DFT results

[DFT (r2SCAN)] KSn2S4 in C2/m: volume per atom = 27.4 Å^3/atom
[DFT (r2SCAN)] SmThN2Br in Cmcm: volume per atom = 22.3 Å^3/atom
[DFT (r2SCAN)] Zr3Cd in I4/mmm, no spin: volume per atom = 22.1 Å^3/atom
[DFT (r2SCAN)] CeReN3 in Pm-3m: volume per atom = 12.1 Å^3/atom
[r2SCAN+rVV10] Cs2CuNbTe4 in Fddd: volume per atom = 38.8 Å^3/atom
[r2SCAN+rVV10] La2Os2I in P63/mmc: volume per atom = 28.7 Å^3/atom
[DFT-PBEsol] Pd2Cu2Zn3Sn in Fmmm: volume per atom = 14.2 Å^3/atom
[r2SCAN+rVV10] TlBaScBr6 in P-1: volume per atom = 32.1 Å^3/atom
[DFT (r2SCAN)] Cu2Al in P-62m: volume per atom = 12.5 Å^3/atom
[DFT (r2SCAN)] LaPt3B in P4mm: volume per atom = 16.8 Å^3/atom
[r2SCAN+rVV10] ScZnSi in P-6m2: volume per atom = 17.1 Å^3/atom
[DFT (LDA)] Na2Hf2CBi2 in I4/mmm: volume per atom = 22.5 Å^3/atom